Computed values

Crystal	Theory	Remark	0 K thermochemical threshold energy [eV]
gas-phase ion-pair formation e⁻ + CoCp(CO)(PH3) → Co(CO)(PH3)⁺ + Cp⁻ + e⁻	PBE0-D3(BJ)//ωB97X-D3(BJ)	not checked against measurements	7.51
gas-phase dissociative electron attachment e⁻ + Zr(OMe)3 → Zr(OMe)2⁻ + OCH3	CCSD(T)//ωB97X-D3(BJ)	not checked against measurements	4.54
gas-phase dissociative ionization e⁻ + AuMe(NH3) → Au(NH3) + CH3⁺ + 2 e⁻	B2GP-PLYP-D3(BJ)//ωB97X-D3(BJ)	not checked against measurements	13.14
GeI3⁺ + I + 2e⁻ channel in electron ionization of gaseous GeI4	B2GP-PLYP-D3(BJ)//ωB97X-D3(BJ)	not checked against measurements	9.85
gas-phase dissociative electron attachment e⁻ + SiMe2(OEt) → SiMe(OEt)⁻ + CH3	r²SCAN-D4//ωB97X-D3(BJ)	not checked against measurements	2.00
gas-phase dissociative electron attachment e⁻ + IrMeCl2 → IrCl2 + CH3⁻	PBE0-D3(BJ)//ωB97X-D3(BJ)	not checked against measurements	2.45
gas-phase dissociative ionization e⁻ + SiCl2(PMe3) → SiCl2 + PMe3⁺ + 2 e⁻	PBE0-D3(BJ)//ωB97X-D3(BJ)	not checked against measurements	8.87
Cl⁻ + ZrClBr2⁺ ion-pair channel of gas-phase ZrCl2Br2 under electron impact	PBE0-D3(BJ)//ωB97X-D3(BJ)	not checked against measurements	9.02
gas-phase dissociative ionization e⁻ + SiMe3(SH) → SiMe3⁺ + SH + 2 e⁻	ωB97M-V//ωB97X-D3(BJ)	not checked against measurements	10.17
gas-phase ion-pair formation e⁻ + WCl5(NHMe) → WCl5⁻ + NHMe⁺ (rearranged) + e⁻	ωB97M-V//ωB97X-D3(BJ)	not checked against measurements; far from the other functionals	4.40
gas-phase dissociative ionization e⁻ + AlMeCl2 → AlCl2⁺ + CH3 + 2 e⁻	B2GP-PLYP-D3(BJ)//ωB97X-D3(BJ)	not checked against measurements	11.31
Br⁻ + RhOBr⁺ ion-pair channel of gas-phase RhOBr2 under electron impact	ωB97M-V//ωB97X-D3(BJ)	not checked against measurements; a ground state's spin is unsure	8.70